Computed values

* trigonal CaMgZnF6 (P-31c, no. 163): r²SCAN mean on site force constant (Ca) 141 N/m, mean on site force constant (Mg) 207 N/m, mean on site force constant (Zn) 192 N/m, mean on site force constant (F) 108 N/m
* tetragonal LaAgOSe (P4/nmm, no. 129): r²SCAN mean on site force constant (Ag) 44 N/m, mean on site force constant (La) 169 N/m, mean on site force constant (O) 130 N/m, mean on site force constant (Se) 79 N/m
* SrCaSn2Te4 (P2/m): r2SCAN+rVV10 mean on site force constant (Sr) 70 N/m, mean on site force constant (Ca) 53 N/m, mean on site force constant (Sn) 42 N/m, mean on site force constant (Te) 60 N/m
* cubic AlCr5S8 (F-43m, no. 216): r²SCAN mean on site force constant (Al) 166 N/m, mean on site force constant (Cr) 173 N/m, mean on site force constant (S) 150 N/m
* orthorhombic Na2Mg2FeH8 (Pbam, no. 55): r²SCAN mean on site force constant (Na) 39 N/m, mean on site force constant (Mg) 113 N/m, mean on site force constant (Fe) 492 N/m, mean on site force constant (H) 79 N/m
* cubic LiEu2(CN2)Br3 (Fd-3m, no. 227): r²SCAN mean on site force constant (Li) 17 N/m, mean on site force constant (Eu) 86 N/m, mean on site force constant (C) 867 N/m, mean on site force constant (N) 489 N/m, mean on site force constant (Br) 39 N/m
* orthorhombic Ba2OTe (Cmcm, no. 63): r2SCAN+rVV10 mean on site force constant (Ba) 75 N/m, mean on site force constant (O) 76 N/m, mean on site force constant (Te) 53 N/m
* inverse spinel NiMn2O4 (Imma, no. 74): r2SCAN+U mean on site force constant (Ni) 225 N/m, mean on site force constant (Mn) 296 N/m, mean on site force constant (O) 201 N/m
* petedunnite (CaZnSi2O6) (C2/c): r²SCAN mean on site force constant (Ca) 130 N/m, mean on site force constant (Zn) 145 N/m, mean on site force constant (Si) 727 N/m, mean on site force constant (O) 315 N/m
* trigonal SrZrTeO6 (P-31c, no. 163): r²SCAN mean on site force constant (Sr) 93 N/m, mean on site force constant (Zr) 368 N/m, mean on site force constant (Te) 750 N/m, mean on site force constant (O) 220 N/m
* ZnCl2 (Pna21): r2SCAN+rVV10 mean on site force constant (Zn) 127 N/m, mean on site force constant (Cl) 92 N/m
* rhombohedral TlSbTeSe (R3m, no. 160): r2SCAN+rVV10 mean on site force constant (Tl) 27 N/m, mean on site force constant (Sb) 57 N/m, mean on site force constant (Te) 68 N/m, mean on site force constant (Se) 49 N/m